[DD-r²SCAN] β-N₄Si₃, O_N–C_Si, in its lowest form at each charge (remark: the supercell may bias an open shell's anisotropy; not checked against measurements): slope of the formation energy with tensile biaxial strain in the (001) plane (charge 0) = 19 meV/%, slope of the formation energy with tensile strain under uniaxial stress along [100] (charge 0, minimum over orientations) = -73 meV/%, slope of the formation energy with tensile strain under uniaxial stress along [100] (charge 0, maximum over orientations) = 114 meV/%
[ωB97M-V//ωB97X-D3(BJ)] the gas-phase dissociative ionization e⁻ + Ru(C4H6)(CO) → Ru(C4H6) + CO⁺ + 2 e⁻, ligand: butadiene (remark: not checked against measurements): thermochemical threshold energy at 0 K = 16.28 eV
[DFT-r2SCAN] WC (P-6m2), Ni migration by the vacancy mechanism, on C's site, paired with a vacancy of C: Bader charge of Ni (at the transition state) = -0.67 e, magnetic moment of Ni (at the transition state) = 0.0 μB, relaxation volume (at the transition state) = 9.0 Å³, shortest Ni-W distance (at the transition state) = 2.27 Å, shortest Ni-C distance (at the transition state) = 2.86 Å
[RPA+rSE@PBEsol//r²SCAN+rVV10] fluorinated m-HfO₂(-111) (18.3 F/nm²) with adsorbed H₂O, coverage 0.76 per nm², intact (remark: not checked against measurements; the surface is metastable, as it has a lower form; a bond of the surface opens): adsorption energy (negative if bound) = -1.11 eV
[ωB97X-D3(BJ)] gaseous TaCl3Br⁺, singlet, cation of: bromotrichlorotantalum: Ta-Cl distance (center to ligand) = 2.203 Å, Ta-Br distance = 2.341 Å, Br-Ta-Cl angle = 109 degrees, smallest Cl-Ta-Cl angle = 109 degrees, largest Cl-Ta-Cl angle = 110 degrees
[r²SCAN+rVV10] a shorted capacitor of polar (Pca21) HfO2 (001) between Zr-ended ZrN(111) electrodes, 8 cation planes thick, rock-salt ZrN strained to fit the film, abrupt single-domain model, polarization counted from cubic fluorite, at the interface that the polarization points toward (remark: not checked against measurements; the electrode is strained by up to 6.9%; the film reconstructed here): areal density of contacts from the film's O to the electrode's Zr = 22.9 per nm², shortest length of contacts from the film's O to the electrode's Zr = 2.20 Å, mean length of contacts from the film's O to the electrode's Zr = 2.32 Å, areal density of contacts from the film's Hf to the electrode's Zr = 24.8 per nm², shortest length of contacts from the film's Hf to the electrode's Zr = 3.02 Å, mean length of contacts from the film's Hf to the electrode's Zr = 3.37 Å
[r²SCAN with HSE06 band edges + a hydrogenic model with r²SCAN's band mass] IGZO (ZnInGaO4) (R3m), substitutional boron on the zinc site, optimal growth conditions for doping, B at -2.19 eV and Zn at -0.21 eV on a chemical-potential scale where the pure elements are 0 (remark: not checked against measurements): formation energy with Fermi level at valence band top (charge 0) = 1.74 eV
[RPBE] N at the coincidence-site-lattice interface Ru(0001)/bcc Ta(110), one solute atom per 0.76 nm², matched at 6:5 surface cells, rotated by 19.5°, Ta strained by 0.2% and -1.8% (remark: the same calculation in r2SCAN missed its lab check; an idealized interface, with no sites tried inside the Ta; the conductor would break within itself first): Rice-Wang change in the work of separation per solute atom (negative if embrittling) (solute on the Ta fracture surface) = -1.19 eV
[r²SCAN+rVV10//rev-vdW-DF2] surface step NH₃* + Cl* ⟶ NH₂* + HCl* on NbSi₂(10-12) terminated by Si (remark: not checked against measurements): reaction energy (each species adsorbed separately) = 0.91 eV
[r²SCAN+rVV10] free-standing wurtzite (P6_3mc) GaN(0001) slab with 7 cation layers, bare (remark: not checked against measurements): mean bond length of N bound to 4 cations (at the polarization's positive face) = 1.96 Å, mean Bader charge of N bound to 4 cations (at the polarization's positive face) = -1.59 e
[transition-state theory on rev-vdW-DF2//r²SCAN+rVV10] Si(110) with H termination away from the reaction site, reaction SiHCl3(g) → SiHCl2* + Cl* (dissociative adsorption; SiHCl2 goes to the Ge atom and Cl to the Si atom) at two bonded surface atoms (bare Si and bare Ge), 1.25 nm² cell (remark: r2SCAN+rVV10 missed its lab check on barriers): log10 of the rate of crossing the barrier in s⁻¹ (from the gas at 1 Torr, per free site, 400 °C) = 0.5, log10 of the rate of crossing the barrier in s⁻¹ (from the gas at 1 Torr, per free site, 600 °C) = 0.6, log10 of the rate of crossing the barrier in s⁻¹ (from the gas at 1 Torr, per free site, 800 °C) = 0.7, log10 of the rate of crossing the barrier in s⁻¹ (from the gas at 1 Torr, per free site, 1000 °C) = 0.9, log10 of the rate constant of crossing the barrier in s⁻¹ (from the adsorbed state, 400 °C) = 9.2, log10 of the rate constant of crossing the barrier in s⁻¹ (from the adsorbed state, 600 °C) = 9.8
[HSE06 on r²SCAN geometries] amorphous Ga-Zn oxide (Ga:Zn = 1:1), Zn atom (bonded to 4 O at 1.89 to 2.05 Å) (the higher in coupling of 2 such), defect-free, quenched sample 1 (remark: such values missed their lab check; a learned potential made the glass): quadrupole coupling C_Q of ⁶⁷Zn = 24.1 MHz
[optB88-vdW//rev-vdW-DF2] elementary step IrI₂* + * → IrI* + I* on Ir(111) (remark: this method puts whole depositions too far uphill): reaction energy (each species adsorbed separately) = -0.11 eV
[PBE0-D3(BJ)] gas-phase reaction InMe2(nBu) → InHMe2 + C4H8, C4H8: 1-butene (remark: not checked against measurements): activation enthalpy at 298 K (one step) = 137.0 kJ/mol, activation entropy at 298 K and 1 bar (one step) = -22 J/(mol K)
[r²SCAN+rVV10] otherwise H-covered Si(001)-2×1, band of the antisymmetric Si-H stretch of SiH3 bonded to Ge (4 modes per cell) at the reacting site after the step Si2H6(g) → SiH3* + SiH3* (at neighbouring atoms of two dimers in one row (bare Ge and bare Ge)), 2.4 nm² cell (remark: the product may have lower forms): harmonic wavenumber (intensity-weighted mean) = 2213 cm-1, anharmonic wavenumber (Morse estimate) = 2136 cm-1, harmonic wavenumber with D in place of H = 1599 cm-1
[ωB97M-V//ωB97X-D3(BJ)] reaction Ni(CO)₂(PH₃)(g) + e⁻ → Ni(CO)₂⁻(g) + PH₃(g) (remark: not checked against measurements; the double hybrid and the other functionals disagree): thermochemical threshold energy at 0 K = 0.62 eV
[rev-vdW-DF2] Mo(c-C(CHCH₃)CHCHCHCHCH)* → Mo* + c-C(CHCH₃)CHCHCHCHCH* on Mo(110) (remark: this method missed its lab check; close to its periodic image, so may depend on the cell's size): activation barrier from the adsorbed reactant = 0.58 eV
[r²SCAN+rVV10] adsorbate-free In₂O₃(111) (bixbyite), reaction In(SCH3)2* + CH3SH(g) → In(SCH3)3* + H* (on O) at a top In atom (originally bonded to 5 O), 1.78 nm² cell (remark: not checked against measurements; a state may be metastable): reaction energy of the ligand's uptake = -1.20 eV
[LAK on r²SCAN geometries] amorphous indium gallium zinc oxide with an atomic ratio of In:Ga:Zn = 2:1:1, Ga atom (bonded to 4 O; 3.98 Å from the defect) at an O vacancy (charge +2; the missing O was bonded to 1 In and 2 Ga; nearest metals In at 2.0 Å, Ga at 2.6 Å, Ga at 2.7 Å, Zn at 3.1 Å and Zn at 3.3 Å) (remark: such values missed their lab check; a learned potential made the glass): quadrupole coupling C_Q of ⁷¹Ga = -24.8 MHz
[a collision-limit estimate on ωB97M-V//PBE0-D3(BJ)] gas-phase reaction SnMe2(NMe2)2 → SnMe2(NMe2) + NMe2 (remark: not checked against measurements): log10 of an upper bound on the high-pressure rate constant in s⁻¹ (200 °C) = -8.0, log10 of an upper bound on the high-pressure rate constant in s⁻¹ (300 °C) = -3.2, log10 of an upper bound on the high-pressure rate constant in s⁻¹ (400 °C) = 0.2
[PBE0-D3(BJ)/SMD//B3LYP-D4 with 12 explicit outer waters] the aqueous equilibrium [In(C6H6O7)(H2O)4]⁺ ⇌ [In(C6H5O7)(H2O)4] + H⁺, ligand, in any protonation state: citrate (remark: the same calculation in ωB97M-V/SMD missed its lab check; the method's mean absolute error on like measurements is 2.2 log units): pKa at 25 °C = -0.8
[DFT-PBEsol] β-Ga2O3 (C2/m), Hf on Ga's site next to a vacancy of Ga, in the lowest form on its migration path (remark: depends on the cell's size; not checked against measurements): lowest principal value of the elastic dipole (positive if it expands the crystal) (charge -2, Fermi level at the valence band top) = 1.2 eV, middle principal value of the elastic dipole (positive if it expands the crystal) (charge -2, Fermi level at the valence band top) = 8.0 eV, highest principal value of the elastic dipole (positive if it expands the crystal) (charge -2, Fermi level at the valence band top) = 16.5 eV
[ωB97M-V//r²SCAN+rVV10] MoCl5 adsorbed on fluorinated α-Al2O3(0001), with 15.3 bridging F per nm², coverage 0.73 per nm², intact (remark: not checked against measurements): adsorption energy (negative if bound) = -0.50 eV
[PBE0-D3(BJ)//ωB97X-D3(BJ)] fragmentation of gaseous Si(NiPr₂) into Si⁻ and NiPr₂ upon electron attachment (remark: not checked against measurements): thermochemical threshold energy at 0 K = 2.38 eV